DFT results

We ran DFT (r2SCAN) on a Mg_La[0] center in Ca3Mg8La (R3m) (supercell size: 48 atoms) and found that its density of states within about 0.4 eV of the Fermi level is 0.662 states/eV per atom.
We ran hybrid DFT (HSE06) on Cl substituting for O (next to 2 Ta) in Ba3Ta2TiO9 (P-3m1) (1 in 27) and found that its density of states within about 0.4 eV of the Fermi level is 0.220 states/eV per atom.
When Ru3RhAl4 (P4/mmm) is calculated with AM05 (remark: doubtful), the density of states within about 0.4 eV of the Fermi level is 0.585 states/eV per atom.
When an isolated sheet of N2S3Cl2 is calculated with SCAN+rVV10 (remark: doubtful), the electron affinity is 4.58 eV.
We ran hybrid DFT (HSE06) on CuAg3Si2S2Se4 (P1) and found that its volume is 22.7 Å³/atom.
When a Bi_Te[0] center (site 1 of 2) in Y4BiTe3 (I4/mmm) (supercell size: 40 atoms) is calculated with hybrid DFT (HSE06) (remark: doubtful: the average over energy may be far from the value at the Fermi level itself, and can even change the other way), the density of states within about 0.4 eV of the Fermi level is 0.431 states/eV per atom.
We ran PET-OMat-S (machine-learned potential) on Ta2W3CrN6 (C2/m) and found that its energy of formation is -0.55 eV/atom.
When a (001) slab of KFeCl4 (P21/c) (film 14.6 angstroms in thickness) is calculated with r2SCAN+rVV10, the largest spin moment on one atom is 3.902 μB.
We ran rVV10 on an isolated sheet of TaSnSe4 (C2/m) (3 layers thick) and found that its cleavage energy is 0.42 J/m2.
We ran MVS on a Br_O center (2-fold site) in benitoite-type BaSi4O9 (1 out of 18) and found that its net spin moment of the cell is 1.003 μB and its largest spin moment on one atom is 0.203 μB.
When a (001) slab of MgTi4N5 (Immm) (film 22.4 angstroms in thickness) is calculated with HISS, the density of states within about 0.2 eV of the Fermi level is 0.231 states/eV per atom.
We ran hybrid DFT (HSE06) on GeSiN2O (Cc) and found that its energy of formation is -1.23 eV/atom.
When a (11-20) slab of Ba2Rh (P-3m1) (film 8.8 angstroms in thickness) is calculated with BEEF-vdW, the work function is 2.52 eV.
We ran DFT (r2SCAN) on a V_O[0] center (site 2 of 3) in KLaFe2O6 (P4/mmm) (supercell size: 40 atoms) and found that its density of states within about 0.4 eV of the Fermi level is 0.178 states/eV per atom, its spin polarisation near the Fermi level is 11.35 %, its net spin moment of the cell is 33.84 μB and its largest spin moment on one atom is 3.612 μB.
We ran DFT-LDA on an isolated sheet of Ta2ReS5Se (Cm) (1-layer) and found that its density of states within about 0.2 eV of the Fermi level is 0.422 states/eV per atom.
We ran DFT-LDA on ordered Zn0.375Cd0.625Se0.125Te0.875 (Pmm2) and found that its mean electron mass is 0.05 m_e.